Simulation summary

- (100) slab of the tetragonal P42/nmc polymorph of Hf0.5Zr0.5O2 between short-circuited Mo(110) capacitor plates, 8 cation planes thick, ordered alloy, clamped to the polar phase's lattice, pseudocubic indices, fourfold axis in the plane along the polar phase's long axis, bcc Mo strained to fit the film, abrupt single-domain model, at the wider of its two interfaces: r2SCAN+rVV10 (remark: not checked against measurements) areal density of contacts between oxygen in the film and molybdenum in the electrode 16.4 per nm², d_min(O_film–Mo_electrode) 2.10 Å, ⟨d⟩ of O(film)–Mo(electrode) contacts 2.17 Å, areal density of contacts between zirconium in the film and molybdenum in the electrode 15.1 per nm², d_min(Zr_film–Mo_electrode) 2.85 Å, ⟨d⟩ of Zr(film)–Mo(electrode) contacts 3.34 Å